compound, case, functional, remark, reduction of the lattice thermal conductivity at 300 K [%], added thermal resistivity at 300 K [m K/kW]
hexagonal InN, "F substituting for N, q = +2, defect density 1×10²⁰ cm⁻³, without phonon-carrier scattering, orientational average", PBEsol (partly with r2SCAN force constants) + T-matrix and Boltzmann transport, the same calculation in r2SCAN missed its lab check on dopants that give free carriers; the defect's scattering is probably a little low; the host's gap nearly or wholly closes in this functional, 53, 10